## uncovered (111) face of rhodium, Zn atom (bonded to 3 Rh of the surface) of the adsorbed product of the step ZnEt* → Zn* + Et* (earlier: ZnEt2 dissociates at its bond to Et), coverage 1.01 per nm²
r2SCAN+rVV10 results
remark: the product may have lower forms
shortest Zn–Rh_surf bond distance: 2.48 Å
max. Zn-Rh bond length (adsorbate-substrate): 2.51 Å
vertical position with respect to the top non-H surface atom prior to adsorption: 2.0 Å